Computed values

- cubic Co7W in Fm-3m, No. 225, biaxially strained by +1% in the (001) plane: r2SCAN net magnetic moment 1.1 μB per atom
- tetragonal GeI4Tl2 in I4/mmm, No. 139: r2SCAN (remark: without LO-TO splitting) highest zone-center phonon frequency 97 cm⁻¹